Simulation summary

According to DFT-r2SCAN, the (10-10) surface of SrAl12O19 (P63/mmc) (ending in Sr (out of SrAl6O2) over O, half a plane of O, Al6O2 (out of SrAl6O2) and 2 O) has an offset of occupied surface levels above the VB edge of 0.78 eV, an energy of the lowest unoccupied surface state below the CBM of 1.13 eV and a directionally averaged tensile surface stress of 2.8 N/m.
According to r2SCAN+rVV10, a (100)-oriented surface of Rb2AgCl3 (Pnma) (top layer Rb, then Cl) has an offset of occupied surface levels above the VB edge of 0.37 eV and a directionally averaged tensile surface stress of 0.0 N/m.
According to r2SCAN+rVV10, a (11-1)-oriented surface of Cs3NpO2Cl4 (C2/c) (top layer Cs2Cl, then 2 Cl) has an offset of occupied surface levels above the VB edge of 0.10 eV and a directionally averaged tensile surface stress of 0.0 N/m.
At the DFT-r2SCAN level, the (001) surface of PtP2O7 (P21/c) (ending in half a plane of O over O, P, PO2, half a plane of O and O) shows an offset of occupied surface levels above the VB edge of 0.70 eV, an energy of the lowest unoccupied surface state below the CBM of 0.84 eV and a directionally averaged tensile surface stress of 0.2 N/m.
At the DFT-r2SCAN level, a (100)-oriented surface of Ba3CaSb2O9 (C2/c) (top layer 2 O, then O) shows an offset of occupied surface levels above the VB edge of 1.28 eV, an energy of the lowest unoccupied surface state below the CBM of 0.78 eV and a directionally averaged tensile surface stress of 0.0 N/m.
At the DFT-r2SCAN level, a (02-21)-oriented surface of Ca2Ti7O16 (R-3) (top layer O, then 3 O and Ti) shows an offset of occupied surface levels above the VB edge of 0.17 eV and a directionally averaged tensile surface stress of 1.0 N/m.
According to DFT-r2SCAN, a (102)-oriented surface of paracelsian-type SrGa2Si2O8 (top layer GaO2, then Ga) has an offset of occupied surface levels above the VB edge of 0.84 eV and a directionally averaged tensile surface stress of 0.2 N/m.
At the r2SCAN+U level, a (110)-oriented surface of double perovskite Ba2CoWO6 (top layer 2 O, then Ba2CoWO2) shows an offset of occupied surface levels above the VB edge of 0.25 eV and a directionally averaged tensile surface stress of 0.5 N/m.
According to r2SCAN+U, a (001)-oriented surface of VP2O7 (P21) (top layer O (out of PO2), then PO (out of PO2) and O) has an offset of occupied surface levels above the VB edge of 0.17 eV and a directionally averaged tensile surface stress of -0.3 N/m.
According to DFT-r2SCAN, a (11-26)-oriented surface of rhombohedral Cr2S3 (top layer 3 S, then Cr) has an offset of occupied surface levels above the VB edge of 0.22 eV, an energy of the lowest unoccupied surface state below the CBM of 0.20 eV and a directionally averaged tensile surface stress of 0.9 N/m.
According to r2SCAN+rVV10, a (001)-oriented surface of BaP4Te2 (Pnma) (top layer P, then P and BaTe) has an offset of occupied surface levels above the VB edge of 0.30 eV and a directionally averaged tensile surface stress of 0.2 N/m.
According to DFT-r2SCAN, the (100) surface of Ba2TaO5 (Pnma) (ending in BaO2 over O, Ta and Ba) has an offset of occupied surface levels above the VB edge of 0.32 eV and a directionally averaged tensile surface stress of 0.4 N/m.
At the DFT-r2SCAN level, a (111)-oriented surface of NaSbF6 (Fm-3m) (top layer half a layer of Na, then 3 F) shows an offset of occupied surface levels above the VB edge of 0.22 eV and a directionally averaged tensile surface stress of -0.1 N/m.
At the DFT-r2SCAN level, a (100)-oriented surface of Ag2MgGeO4 (I-4) (top layer O, then O and Ag2MgGe) shows an offset of occupied surface levels above the VB edge of 0.41 eV and a directionally averaged tensile surface stress of 0.4 N/m.
At the DFT-r2SCAN level, the (110) surface of GdGaO3 (Pnma) (ending in O over half a plane of O and Gd) shows an offset of occupied surface levels above the VB edge of 0.57 eV, an energy of the lowest unoccupied surface state below the CBM of 0.39 eV and a directionally averaged tensile surface stress of -0.1 N/m.
At the DFT-r2SCAN level, a (110)-oriented surface of AlN (P42/mnm) (top layer half a layer of Al2N2, then AlN) shows an offset of occupied surface levels above the VB edge of 0.56 eV, an energy of the lowest unoccupied surface state below the CBM of 0.80 eV and a directionally averaged tensile surface stress of -1.1 N/m.
According to DFT-r2SCAN, a (010)-oriented surface of SmBO3 (P-1) (top layer O, then O and Sm) (remark: 4f levels left out) has an offset of occupied surface levels above the VB edge of 0.62 eV, an energy of the lowest unoccupied surface state below the CBM of 0.58 eV and a directionally averaged tensile surface stress of 1.5 N/m.
At the DFT-r2SCAN level, a (001)-oriented surface of SrEr2S4 (Pnma) (top layer S, then S and Sr) (remark: 4f levels left out) shows an offset of occupied surface levels above the VB edge of 0.13 eV and a directionally averaged tensile surface stress of 0.4 N/m.
At the DFT-r2SCAN level, the (010) surface of ZnGaON (Pca21) (ending in ZnO over GaN) shows an offset of occupied surface levels above the VB edge of 0.10 eV and a directionally averaged tensile surface stress of -0.5 N/m.
According to DFT-r2SCAN, a (010)-oriented surface of SrCaLaBiO6 (Pc) (top layer O, then O and LaO) has an offset of occupied surface levels above the VB edge of 0.66 eV, an energy of the lowest unoccupied surface state below the CBM of 0.49 eV and a directionally averaged tensile surface stress of 0.2 N/m.
At the DFT-r2SCAN level, a (10-1)-oriented surface of LuTa3O9 (P21/m) (top layer Lu, then 2 O) shows an offset of occupied surface levels above the VB edge of 0.48 eV and a directionally averaged tensile surface stress of 1.2 N/m.
According to DFT-r2SCAN, the (001) surface of MgMo2O7 (P21/c) (ending in O over O and MgO2) has an offset of occupied surface levels above the VB edge of 0.17 eV and a directionally averaged tensile surface stress of 0.9 N/m.
According to DFT-r2SCAN, a (110)-oriented surface of Sr(NO3)2 (Pa-3) (top layer half a layer of O, then NO2) has an offset of occupied surface levels above the VB edge of 0.64 eV, an energy of the lowest unoccupied surface state below the CBM of 0.22 eV and a directionally averaged tensile surface stress of 0.2 N/m.
According to DFT-r2SCAN, the (31-42) surface of Sr6ScGa(BO3)6 (R-3) (ending in SrO (out of Sr2B3O4) over half a plane of O, half a plane of O, SrB3O3 (out of Sr2B3O4) and SrO) has an offset of occupied surface levels above the VB edge of 1.15 eV, an energy of the lowest unoccupied surface state below the CBM of 0.67 eV and a directionally averaged tensile surface stress of 0.2 N/m.
According to DFT-r2SCAN, a (010)-oriented surface of Ca2Ga2O5 (Ima2) (top layer half a layer of O, then O) has an offset of occupied surface levels above the VB edge of 0.16 eV, an energy of the lowest unoccupied surface state below the CBM of 0.14 eV and a directionally averaged tensile surface stress of 0.4 N/m.
At the DFT-r2SCAN level, the (010) surface of P2Te2O9 (Cc) (ending in O over Te) shows an offset of occupied surface levels above the VB edge of 0.44 eV, an energy of the lowest unoccupied surface state below the CBM of 0.80 eV and a directionally averaged tensile surface stress of 0.1 N/m.
According to DFT-r2SCAN, the (010) surface of ZnInON (Pmc21) (ending in InO over ZnN) has an offset of occupied surface levels above the VB edge of 0.18 eV and a directionally averaged tensile surface stress of -0.7 N/m.
At the DFT-r2SCAN level, a (112)-oriented surface of CdSO4 (Cmcm) (top layer O, then O and O) shows an offset of occupied surface levels above the VB edge of 0.14 eV and a directionally averaged tensile surface stress of 0.4 N/m.
At the DFT-r2SCAN level, a (110)-oriented surface of double perovskite Ba2MgUO6 (top layer half a layer of O, then Ba2MgUO2) shows an offset of occupied surface levels above the VB edge of 0.79 eV and a directionally averaged tensile surface stress of -0.1 N/m.
According to DFT-r2SCAN, a (010)-oriented surface of LaBN2 (P-1) (top layer N, then N and La2B2N) has an offset of occupied surface levels above the VB edge of 0.50 eV, an energy of the lowest unoccupied surface state below the CBM of 0.12 eV and a directionally averaged tensile surface stress of -1.3 N/m.
At the DFT-r2SCAN level, a (110)-oriented surface of PrP3O9 (C2221) (top layer PrO, then 2 O) (remark: 4f levels left out) shows an offset of occupied surface levels above the VB edge of 0.58 eV, an energy of the lowest unoccupied surface state below the CBM of 0.47 eV and a directionally averaged tensile surface stress of 0.4 N/m.
According to r2SCAN+rVV10, the (12-30) surface of AcCl3 (P63/m) (ending in Cl over Cl, Ac and 2 Cl) has an offset of occupied surface levels above the VB edge of 0.23 eV and a directionally averaged tensile surface stress of 0.6 N/m.